First-principles data

- AlSe2Tl (I4/mcm, tetragonal): r²SCAN+rVV10 valence-band-edge weight projected onto thallium s orbitals 24 %